DFT results

Within r2SCAN meta-GGA, V_Si near the SiO2/Si0.5Ge0.5(001) interface (Si0.5Ge0.5 pseudomorphic to Si) (4.9 Å deep in Si0.5Ge0.5 from interface 1, site coordinated by 2 Ge and 2 Si) (remark: one site in one model; one charge is only metastable; the defect moves or rebonds away from this site; a nearby site is lower; a lower state of another sort isn't counted; the same calculation in HSE06 missed its lab check) is found to have a thermodynamic charge-state transition energy (-2/-3) from the valence band top of Si0.5Ge0.5 of 0.60 eV.